{"formula": "BaPbF6 (barium hexafluoroplumbate)", "sg": "R-3", "case": "(11-20) surface, slab thickness = 3.7 Å", "xc": "mBEEF", "remark": "doubtful: it includes the strain energy of another functional's geometry", "E_surf [J/m²]": 0.28}
{"formula": "Mg3Zn8Sn", "sg": "P3m1", "case": "neutral interstitial hydrogen (H_i), supercell size: 36 atoms, reference: pure elements", "xc": "HSE06", "remark": "doubtful: it includes the strain energy of another functional's geometry", "defect formation energy [eV]": 0.85}
{"formula": "Cd2Hg2SSe3", "sg": "P3m1", "xc": "Stillinger-Weber (force field)", "V/N [Å³/atom]": 27.1}
{"formula": "(110) Hf4CuZn3 surface", "sg": "P4/mmm", "case": "slab thickness = 9.1 Å", "xc": "r²SCAN", "DOS within ~0.2 eV of E_F [states/eV per atom]": 0.960}
{"formula": "(001) RhNi4 surface", "sg": "I4/mmm", "case": "slab thickness = 8.7 Å", "xc": "r2SCAN+rVV10", "workfunction [eV]": 4.94}
{"formula": "Co3Pt5", "sg": "P4/mmm", "case": "(110) surface, 9.5 Å film", "xc": "PBEsol", "workfunction [eV]": 5.35}
{"formula": "Cs2AsP2", "sg": "C2/m", "xc": "PBEsol", "remark": "doubtful: the cell and its end members may not have kept one structure", "alloy formation enthalpy from the Fmmm parent compounds Cs2As3 and Cs2P3 [meV per atom]": 17.58}
{"formula": "NaAg2BiBr6", "sg": "R3", "case": "substitutional platinum on the sodium site (Pt_Na), 1-in-4 replacement", "xc": "PBEsol", "remark": "doubtful", "net spin magnetic moment per cell [μ_B]": 0.250, "largest local magnetic moment (spin contribution) [μ_B]": 0.149}
{"formula": "(0001) ScZr3In3 surface", "sg": "P63/m", "case": "slab thickness = 12.2 Å", "xc": "MS-PBEl", "remark": "doubtful: it includes the strain energy of another functional's geometry", "E_surf [J/m²]": 1.19}
{"formula": "ZnMoO4", "sg": "C2/m", "case": "F substituting for O (site 3 of 5), 1 in 16", "observed": "undoped ZnMoO4 (wolframite, P2/c): band gap = 3.22 eV", "xc": "DD-PBE0", "remark": "doubtful", "theoretical largest energy gap near the Fermi level [eV]": 2.940}
{"formula": "Cu2GaAlO4", "sg": "Imm2", "case": "substitutional mercury on the copper site (Hg_Cu) (site 2 of 3), 1-in-8 replacement", "xc": "PBEsol", "net spin magnetic moment per cell [μ_B]": 0.968, "largest local magnetic moment (spin contribution) [μ_B]": 0.169}
{"formula": "(110) K2MnH6 surface", "sg": "Fm-3m", "case": "slab thickness = 5.7 Å", "xc": "HSE06", "ionization potential [eV]": 6.35}
{"formula": "CsK2CdF5", "sg": "Immm", "case": "(010) surface, 9.6 Å film", "xc": "PBEsol", "ionization potential [eV]": 6.48}
{"formula": "Ti4RuCoCu2", "sg": "P4mm", "xc": "HSE06", "DOS within ~0.2 eV of E_F [states/eV per atom]": 0.479, "spin polarization near E_F [%]": 2.67, "largest local magnetic moment (spin contribution) [μ_B]": 1.973}
{"formula": "AgFeS2 (silver iron sulfide)", "sg": "I-42d", "case": "neutral sulfur antisite on the silver site (S_Ag), 40 atoms per supercell", "xc": "PBEsol", "net spin magnetic moment per cell [μ_B]": 0.998, "largest local magnetic moment (spin contribution) [μ_B]": 2.814}
{"formula": "SrZnO2 (strontium zinc oxide)", "sg": "Pnma", "case": "(100) surface, slab thickness = 14.5 Å", "xc": "rigid-ion Morse (force field)", "remark": "doubtful: the cells may differ in a second way, such as a distortion that only some of them made, so their differences needn't come from the stated change", "E_surf [J/m²]": 1.52}
{"formula": "Sc8GaB18", "sg": "R-3m", "case": "far pair", "xc": "PET-OMAD-S (machine-learned potential)", "binding energy E_b of the defect pair (negative for attraction) [eV]": 0.118}
{"formula": "La3MnInS7", "sg": "P63", "xc": "HSE06", "remark": "not the ground state", "arithmetic mean of the Voigt and Reuss shear moduli [GPa]": 28.71, "VRH Young's modulus [GPa]": 72.81, "C11 [GPa]": 97.42, "C12 [GPa]": 30.84, "C13 [GPa]": 37.94, "C33 [GPa]": 67.34}
{"formula": "Sr3HfGe2O9", "sg": "P-3m1", "xc": "HSE06", "theoretical largest energy gap near the Fermi level [eV]": 4.271, "theoretical gap between the highest occupied and lowest unoccupied levels [eV]": 4.271}
{"formula": "CaCuAl", "sg": "I4/mmm", "xc": "r²SCAN", "DOS within ~0.2 eV of E_F [states/eV per atom]": 0.324}
{"formula": "Y8SiAs4S3", "sg": "R-3m", "case": "substitutional germanium on the arsenic site (Ge_As) (site 1 of 2), 1-in-8 replacement", "xc": "SG4", "DOS within ~0.4 eV of E_F [states/eV per atom]": 0.234}
{"formula": "K3PdH5", "sg": "P4/mbm", "case": "neutral palladium vacancy (V_Pd), supercell size: 36 atoms, reference: pure elements", "xc": "MACE-MPA-0+D3(BJ) (machine-learned potential)", "defect formation energy [eV]": 1.96}
{"formula": "Pt2Ni3Al5", "sg": "P4/mmm", "case": "(110) surface, 8.3 Å film", "xc": "PBEsol", "workfunction [eV]": 4.85}
{"formula": "HfTi3Zr8N4", "sg": "C2/m", "xc": "r²SCAN", "ΔH_f [eV atom⁻¹]": -1.06}